The (110) surface of Pt3AuZn4 [P4/mmm] (8.1 Å film) was studied in r2SCAN meta-GGA, where its specific surface energy equals 1.58 J/m^2. Within r2SCAN meta-GGA, Ta6Mo [I4/mmm] is found to have a computed E_gap of 0.00 eV. the chromium carbide Cr3C [Pnma] was studied in v2-sregTM, where its computed E_gap equals 0.00 eV. Within r2SCAN-L, a 2D form of ordered PtS1.5Se0.5 [Cm] (1 layer thick) (remark: doubtful: it includes the strain energy of another functional's geometry) is found to have an E_f of -0.39 eV per atom. Within DFT (PBEsol), SnPt3Te8 [P-3m1] is found to have an E_f of -0.35 eV per atom. Within r2SCAN meta-GGA, the (11-20) surface of FeCo4Ni3 intermetallic [R3m] (4.9 Å thick layer) is found to have a computed E_gap of 0.00 eV. ordered Mg0.25Hg0.75S0.25Te0.75 [Amm2] was studied in r2SCAN meta-GGA, where its Voigt–Reuss–Hill shear modulus equals 12.93 GPa, its Hill Young's modulus E_H equals 35.18 GPa, its maximum zone-centre vibrational frequency of the computational cell equals 269.6 1/cm, its VRH Poisson's ratio equals 0.361, its polycrystalline P-wave velocity equals 2.994 km s⁻¹ and its polycrystalline shear wave velocity equals 1.398 km s⁻¹. Within LDA (VWN), FeCo2Ni4 [Cm] is found to have an average DOS within approximately ±0.4 eV of the Fermi level of 1.256 states/eV per atom, a DOS spin polarization near E_F of -54.06 % and a largest local spin magnetic moment μ_spin of 2.343 μB. A substitutional P impurity at the S site (P_S) in a sheet of copper vanadium sulfide Cu2VS4 (1 in every 16 substituted) was studied in BEEF-vdW (remark: doubtful), where its work function Φ equals 6.11 eV. Within r2SCAN meta-GGA, ordered Hf0.5Zr1.5V2C3N [Pm] is found to have an average distance from Hf to its 6 nearest neighbors of 2.245 Å and an average distance from Zr to its 6 nearest neighbors of 2.270 Å. Within TASK, the (11-20) surface of lanthanum copper sulfide LaCuS2 [P3m1] (12.1 Å thick layer) is found to have an ionization energy of 3.69 eV. A neutral Se antisite on the S site (SeS) (site 1 of 9) in a sheet of ordered W0.4Mo0.6S1.8Se0.2 (relative to the pure elements, supercell of 30 atoms) was studied in DFT (PBEsol), where its E_f equals 0.43 eV.